DFT results

Compound	Symmetry	Case	Functional	Remark	Result
Gd in place of Hf paired with a vacancy of O at the 180° domain wall on (010) in polar orthorhombic (Pca21) HfO2	-	with the tetragonal pattern kept and the polar layers in register, charge +1, defect at (0, 0, 0) and (0.25, -0.25, 0.25) of the non-polar parent's cell, 3-fold O site, one defect per 53 Å² of wall	PBEsol on r2SCAN+rVV10 geometries	not checked against measurements; uncorrected for its images' field, which can attract the wall; the defect changes its form as the wall passes	size of its energy difference between the two domains 0.077 eV
the gas-phase dissociation Mg(thd)2 → Mg(thd) + thd	-	thd: 2,2,6,6-tetramethyl-3,5-heptanedionato	B2GP-PLYP-D3(BJ)//ωB97X-D3(BJ)	not checked against measurements	bond dissociation energy at 0 K 5.65 eV
a-AlN	-	reaction Al-N + H2 → Al-H + H-N of one molecule with one Al-N bond, typical-bond average, N = 3	PBE0-D3(BJ) on r2SCAN+rVV10 geometries	the same calculation in r2SCAN+rVV10 missed its lab check on reaction energies; a learned potential made the glass; the search is unsure in glasses with a metal; many such bonds gave no path; at some sites the attacked bond doesn't fully break; at some sites it includes a lasting rearrangement of the glass	reaction energy (from the free gas and the empty glass, negative if favourable) 0.75 eV
monoclinic HfO$_{2}$	-	nitrogen–nitrogen complex ($\mathrm{N_{O}}$–$\mathrm{N_{O}}$), charge +3, spin 1/2, on the O site with 3 Hf at a mean 2.08 Å and the O site with 3 Hf at a mean 2.08 Å, about C1 symmetry, nucleus: N with 1 N at 1.18 Å and 3 Hf at 2.33 to 2.84 Å, part of the defect and with the most spin, mean of 2 alike	PBEsol on HSE06 geometries	-	isotropic ¹⁴N hyperfine coupling a 2.48 MHz; axial ¹⁴N hyperfine coupling b (A∥ = a + 2b) 19.2 MHz; quadrupole coupling eQVzz/h of ¹⁴N 3.56 MHz; net spin on the atom (in its Voronoi cell) 0.366 electrons
4H-SiC	P6$_{3}$mc, No. 186	hydrogen–hydrogen complex ($\mathrm{H_{i}}$–$\mathrm{H_{i}}$), 4H structure, net charge 0	r2SCAN	such values missed their lab check; the frozen core may make Si's shifts 10 to 20% too large	initial-state Si 2p binding-energy shift from the perfect crystal (mean over 3 atoms 2.0 Å from the defect's centre) 0.11 eV; initial-state Si 2p binding-energy shift from the perfect crystal (mean over 3 atoms 2.5 Å from the defect's centre) 0.08 eV; initial-state Si 2p binding-energy shift from the perfect crystal (mean over 2 atoms 3.7 Å from the defect's centre) -0.04 eV
Ge-I	-	germanium self-interstitial ($\mathrm{Ge_{i}}$), at the measured lattice, charge +1, spin 1/2, about Cs symmetry, nucleus: Ge with 6 Ge at 2.47 to 2.88 Å, part of the defect, 2.49 Å from the atom with the most spin	PBEsol on HSE06 geometries	this charge is never the stable one	net spin on the atom (in its Voronoi cell) 0.043 electrons
isolated Ga adatom on the bare GaN(10$\bar{1}$0) surface	-	-	transition-state theory on HSE06//r2SCAN+rVV10 with r2SCAN+rVV10's prefactor	the same calculation in r2SCAN+rVV10 missed its lab check on barriers; the prefactor is assumed, and may be tenfold off	rate per path of hopping in the easiest direction (25 °C) 23000 s⁻¹; rate per path of hopping in the easiest direction (100 °C) 1e+06 s⁻¹; rate per path of hopping in the easiest direction (250 °C) 7.8e+07 s⁻¹; rate per path of hopping in the easiest direction (400 °C) 8.6e+08 s⁻¹
YPd2Ge	Pnma	r2SCAN structure, axes c < b < a	r2SCAN	-	mean Fermi velocity 3.64 ×10⁵ m/s
amorphous phase of In-Ga-Zn-O with 4:2:3 cation stoichiometry	-	Ga atom (bonded to 4 O; 2.88 Å from the defect) at interstitial H (charge -1; as a hydroxyl; nearest metals In at 2.4 Å, In at 2.5 Å, Ga at 2.9 Å, Ga at 2.9 Å and In at 3.1 Å)	r2SCAN	not checked against measurements; a learned potential made the glass; it may ionize in a larger cell; metals trap two of the electrons, and in HSE06 such forms are almost never as stable as charge +1; includes a lasting rearrangement of the glass; without the cell's charged background, about 0.2 eV higher per unit of positive charge; with the core hole its sign may differ	initial-state Ga 1s binding-energy shift (relative to its element's mean in the defect-free film) -0.12 eV; initial-state Ga 1s binding-energy shift (relative to the same atom without the defect) -0.02 eV
Sn at the Cu/α-Al$_{2}$O$_{3}$ coincidence phase boundary, (111) plane of Cu against the O-terminated (0001) plane of α-Al$_{2}$O$_{3}$	-	area per solute 0.72 nm², supercell with 13:4 surface cells, rotation angle 13.9°, in-plane strains in Al$_{2}$O$_{3}$ of -4.2% and -4.2%	PBEsol	not checked against measurements; an idealized interface, with no sites tried inside the Al2O3	segregation energy from a substitutional site in bulk Cu (negative if bound) (most stable site) -1.56 eV
CaTiO$_{3}$ perovskite	-	(001) film at +2% biaxial strain, space group Pmn21, pseudocubic axes a ≤ b	PBEsol	not checked against measurements	mean polar displacement of Ti along a 0.100 Å; mean polar displacement of Ti along b 0.100 Å; mean polar displacement of Ti along c 0.000 Å
random zinc-blende Zn0.833Be0.167Se alloy	-	-	r2SCAN	-	mean Bader charge of Zn 0.84 e; mean Bader charge of Be 1.64 e; mean Bader charge of Se -0.97 e
the gas-phase reaction W(NMe2)5 → W(NMe2)4 + NMe2	-	-	r2SCAN-D4//PBE0-D3(BJ)	not checked against measurements	bond dissociation enthalpy at 298 K 198.1 kJ/mol
the reaction SiIOC(CH3)(CHC(CH3)(O))* → SiOC(CH3)(CHC(CH3)(O))* + I* on Co/Si-terminated CoSi(100)	-	-	harmonic transition-state theory on optB88-vdW//rev-vdW-DF2	the same calculation in rev-vdW-DF2 missed its lab check on barriers	log10 of the backward rate constant in s⁻¹ (300 °C, per site at unit coverages) 8.7
clean NiSi(010) (Pnma setting, b the shortest axis)	-	surface Ni atom (bonded to 6 Si, and to Zn of the adsorbate; 1.3 Å below the adsorbate-free surface's top heavy atom) beside reacted ZnMe2 (split into CH3Zn (on Ni and Si) and CH3 (on Si)), θ = 0.89 nm⁻²	RPBE ΔSCF on r2SCAN+rVV10 geometries	its lab check passed, but had no case like this; the thin slab distorts; the surface is metastable, as it has a lower form; other products may be lower	core-level Ni 2p3/2 binding-energy shift (relative to the substrate's own line) -0.43 eV
*SiCl$_{3}$CH$_{3}$ → *SiCl$_{2}$CH$_{3}$ + *Cl on CoSi$_{2}$(111) (Si-terminated)	-	-	harmonic transition-state theory on optB88-vdW//rev-vdW-DF2	the same calculation in rev-vdW-DF2 missed its lab check on barriers	log10 of the forward rate constant in s⁻¹ (200 °C) 0.4; log10 of the forward rate constant in s⁻¹ (300 °C) 2.5; log10 of the forward rate constant in s⁻¹ (400 °C) 3.9; log10 of the backward rate constant in s⁻¹ (300 °C, per site at unit coverages) -1.4; log10 of the reaction probability per collision from the gas (300 °C) -9.4
amorphous InGaZnO4	-	In atom (bonded to 5 O; to 6 O without the defect; 2.19 Å from the defect) at an O vacancy (charge +2; the missing O was bonded to 3 In and 1 Zn; nearest metals Zn at 1.7 Å, In at 2.2 Å, In at 2.3 Å, Ga at 3.1 Å and Ga at 3.3 Å)	r2SCAN	such values missed their lab check, which had only other elements; a learned potential made the glass; includes a lasting rearrangement of the glass; the sign means little, as η is near 1	quadrupole coupling C_Q of ¹¹⁵In 228 MHz; field-gradient asymmetry η 0.99
reaction Rh(C2H4)2(Cp)* → Rh(C2H4)2* + (Cp)* on Rh(111) precovered with 12.7 H per nm²	-	cell cross-section 1.57 nm^2	RPBE//rev-vdW-DF2	DFT didn't follow the whole path; the saddle is mainly another motion than the bond's breaking; the reactant is unbound in this method, so this means little	activation barrier from the adsorbed reactant 0.65 eV
diamond cubic Si	Fd$\bar{3}$m, No. 227	interstitial vanadium, charge 0, spin 5/2, about Td symmetry, nucleus: Si with 4 Si at 2.35 to 2.40 Å and 1 V at 2.72 Å, 2.72 Å from the atom with the most spin, mean of 6 alike	HSE06	the ground state is unsure; rough, as it's sensitive to the k-mesh; the isotropic part lacks core polarization	isotropic ²⁹Si hyperfine coupling a 6.79 MHz; axial ²⁹Si hyperfine coupling b (A∥ = a + 2b) -1.53 MHz
the reaction Ru(C2H5)Cp(CO)2* → Ru(cyclo[CCHCHCHCH])(C2H5)(CO)2* + H* on Ru(0001) precovered with 1.3 (Cp) per nm²	-	1.59 nm² cell	optB88-vdW//rev-vdW-DF2	the same calculation in rev-vdW-DF2 missed its lab check on clean surfaces' barriers	activation barrier from the adsorbed reactant 0.33 eV; energy of the transition state relative to the gas-phase reactant -2.37 eV; energy of the transition state less that on the clean surface, both relative to the gas -0.03 eV
bare Mo(110)	-	reaction Mo(NtBu)2(NMe2)2 → Mo(NtBu)(NMe2)2* + NtBu* (Mo(NtBu)2(NMe2)2 = bis(tert-butylimido)bis(dimethylamido)molybdenum) at a full inhibitor layer of acetic acid (bound by AcOH → C2H3O* + O* + ½ H2; 3.9 per nm²), less one molecule per cell,, 1.54 nm² cell, gas at 10 Pa	transition-state theory on r2SCAN+rVV10	not checked against measurements; from a constrained structure, not a true saddle; the inhibitors move aside, over an unknown barrier; with estimated vibrations	Arrhenius activation energy of the reaction from the adsorbed state (250 °C) 1.45 eV; log10 of the prefactor of the reaction from the adsorbed state in s⁻¹ (250 °C) 9.5; log10 of the rate constant of the reaction from the adsorbed state in s⁻¹ (250 °C) -4.4; log10 of the reverse rate constant in s⁻¹ (250 °C) -4.8; log10 of the reaction probability per collision (250 °C) -12.8
surface reaction H$_{2}$* + Cl* → HCl* + H* on the Cu(111) surface	-	-	rev-vdW-DF2	-	H-H distance in the transition state (breaking bond) 1.08 Å; H-Cl distance in the transition state (forming bond) 1.59 Å; magnitude of the transition state's imaginary frequency (rigid slab) 866 cm-1; net Bader charge on the adsorbate in the transition state -0.46 e; zero-point correction to the forward barrier -0.05 eV
amorphous phase of In-Ga-Zn-O with 1:1:2 cation stoichiometry	-	O atom (of a hydroxyl; neighbours Zn at 1.96 Å (which has 3 O), Zn at 1.96 Å (4 O), In at 2.44 Å (6 O); H at 0.997 Å; 1.0 Å from the defect) at an O vacancy holding two H (charge +2; as one H on metal and a hydroxyl; the missing O was bonded to 1 In and 3 Zn; nearest metals Zn at 2.0 Å, Zn at 2.0 Å, In at 2.1 Å, Zn at 2.4 Å and Zn at 3.6 Å)	r2SCAN ΔSCF	a learned potential made the glass; without the cell's charged background, about 0.2 eV higher per unit of positive charge	core-level O 1s binding-energy shift (relative to its element's mean in the defect-free film) 1.93 eV
AlBr$_{3}$* dissociation to AlBr$_{2}$* + Br* on the Al$_{3}$Sc(111) surface exposing both Al and Sc	-	-	harmonic transition-state theory on optB88-vdW//rev-vdW-DF2	the same calculation in rev-vdW-DF2 missed its lab check on barriers	log10 of the forward rate constant in s⁻¹ (200 °C) 11.6; log10 of the forward rate constant in s⁻¹ (300 °C) 11.7; log10 of the forward rate constant in s⁻¹ (400 °C) 11.9; log10 of the backward rate constant in s⁻¹ (300 °C, per site at unit coverages) 10.0; log10 of the reaction probability per collision from the gas (300 °C) 0.0